| compound | space group | theory | result | experiment |
|---|---|---|---|---|
| Ni | Fm-3m | GGA-PBE | elastic constant C12 159.5 GPa; elastic constant C44 131.0 GPa; largest spin moment on one atom 0.717 μB | C12 147.3 GPa (fcc), C44 123.5 GPa (fcc, single crystal, 300 K), ordered moment 0.6 μB (fcc, for Ni, 0 K, neutron diffraction) |
| F11LiMnSn2 | C2/m | PBE+U | magnetic moment 0.33 μB/atom | - |